Calculated properties

r2SCAN run on ZrMoCS (space group P3m1, No. 156), ordered P3m1 structure with 50% unlike-atom pairs (remark: doubtful: it includes the strain energy of another functional's geometry) finished: energy per atom referenced to the P-6m2-ordered phase with 100% unlike pairs = 12.17 meV/atom